Simulation summary

An O atom (bonded to 3 In; to 4 In without the defect; 2.61 Å from the defect) at an O vacancy holding one H (charge +1; as H on metal; the missing O was bonded to 3 In; nearest metals In at 1.9 Å, In at 2.0 Å, In at 2.1 Å, In at 3.6 Å and In at 3.7 Å) in amorphous indium-zinc oxide (5:1 In:Zn) was studied in r2SCAN (remark: not checked against measurements; a learned potential made the glass; without the cell's charged background, about 0.2 eV higher per unit of positive charge; with the core hole its sign may differ), where its initial-state chemical shift of the O 1s binding energy from its mean in the defect-free film equals -0.12 eV and its O 1s BE shift (initial state only, same atom, defective minus pristine) equals -0.22 eV.
An O atom (bonded to 3 Ga; 3.29 Å from the defect) at an O vacancy (charge 0; the missing O was bonded to 2 Ga and 1 Zn; nearest metals Ga at 1.4 Å, Zn at 1.7 Å, Ga at 1.8 Å, Zn at 3.3 Å and Ga at 3.5 Å) in amorphous gallium-zinc oxide (2:1 Ga:Zn) was studied in r2SCAN (remark: not checked against measurements; a learned potential made the glass; with the core hole its sign may differ), where its initial-state chemical shift of the O 1s binding energy from its mean in the defect-free film equals -0.02 eV and its O 1s BE shift (initial state only, same atom, defective minus pristine) equals 0.01 eV.
Within r2SCAN, an O atom (bonded to 3 In and 1 Ga; 3.41 Å from the defect) at an O vacancy holding one H (charge +1; as H on metal; the missing O was bonded to 3 In; nearest metals In at 2.0 Å, In at 2.5 Å, In at 3.2 Å, In at 3.3 Å and Ga at 3.5 Å) in amorphous mixed oxide of indium, gallium and zinc in the atomic proportions 3:2:1 (remark: not checked against measurements; a learned potential made the glass; without the cell's charged background, about 0.2 eV higher per unit of positive charge; with the core hole its sign may differ) is found to have an initial-state chemical shift of the O 1s binding energy from its mean in the defect-free film of 0.12 eV and an O 1s BE shift (initial state only, same atom, defective minus pristine) of 0.02 eV.
Within r2SCAN, an O atom (neighbours In at 2.02 Å (which has 5 O), In at 2.08 Å (5 O), In at 2.12 Å (6 O)) in amorphous mixed oxide of indium, gallium and zinc in the atomic proportions 10:1:1 (undefected host, quenched structure no. 7) (remark: not checked against measurements; a learned potential made the glass) is found to have an initial-state chemical shift of the O 1s binding energy from its mean in the defect-free film of -0.66 eV.
Within r2SCAN, an O atom (bonded to 4 Zn; 3.55 Å from the defect) at an O vacancy with one H 2.7 Å away (charge -1; as H on metal; the missing O was bonded to 4 Zn; the metals nearest to the vacant site are Zn at 1.6 Å, Zn at 1.7 Å, Zn at 1.7 Å, Zn at 2.8 Å and Zn at 3.1 Å) in amorphous In-Zn oxide (In:Zn = 1:5) (remark: not checked against measurements; a learned potential made the glass; metals trap two of the electrons, and in HSE06 such forms are almost never as stable as charge +1; without the cell's charged background, about 0.2 eV higher per unit of positive charge; with the core hole its sign may differ) is found to have an initial-state chemical shift of the O 1s binding energy from its mean in the defect-free film of 0.11 eV and an O 1s BE shift (initial state only, same atom, defective minus pristine) of -0.02 eV.
Within r2SCAN, an O atom (bonded to 2 Ga and 1 Zn; 3.05 Å from the defect) at an O vacancy (charge +2; the missing O was bonded to 3 Zn; nearest metals Zn at 1.8 Å, Zn at 1.9 Å, Ga at 3.0 Å, Ga at 3.1 Å and Ga at 3.2 Å) in amorphous gallium-zinc oxide (1:2 Ga:Zn) (remark: not checked against measurements; a learned potential made the glass; includes a lasting rearrangement of the glass; without the cell's charged background, about 0.2 eV higher per unit of positive charge; with the core hole its sign may differ) is found to have an initial-state chemical shift of the O 1s binding energy from its mean in the defect-free film of 0.29 eV and an O 1s BE shift (initial state only, same atom, defective minus pristine) of 0.18 eV.
Within r2SCAN, an O atom (bonded to 3 In and 1 Zn; 3.91 Å from the defect) at an O vacancy (charge +2; the missing O was bonded to 1 In and 3 Zn; nearest metals Zn at 1.9 Å, Zn at 2.3 Å, Zn at 2.4 Å, In at 2.5 Å and In at 3.3 Å) in amorphous In-Zn oxide (In:Zn = 2:1) (remark: not checked against measurements; a learned potential made the glass; without the cell's charged background, about 0.2 eV higher per unit of positive charge; with the core hole its sign may differ) is found to have an initial-state chemical shift of the O 1s binding energy from its mean in the defect-free film of 0.60 eV and an O 1s BE shift (initial state only, same atom, defective minus pristine) of 0.13 eV.
An O atom (bonded to 3 In; 2.37 Å from the defect) at an O vacancy (charge +2; the missing O was bonded to 1 In, 1 Ga and 1 Zn; nearest metals In at 2.1 Å, Ga at 2.1 Å, Zn at 2.4 Å, In at 3.2 Å and Ga at 3.3 Å) in amorphous mixed oxide of indium, gallium and zinc in the atomic proportions 3:1:1 was studied in r2SCAN (remark: not checked against measurements; a learned potential made the glass; without the cell's charged background, about 0.2 eV higher per unit of positive charge; with the core hole its sign may differ), where its initial-state chemical shift of the O 1s binding energy from its mean in the defect-free film equals 0.23 eV and its O 1s BE shift (initial state only, same atom, defective minus pristine) equals 0.38 eV.